First-principles data

ReSeTe, 2D slab | PW91 | density of states within about 0.2 eV of the Fermi level: 0.783 states/eV per atom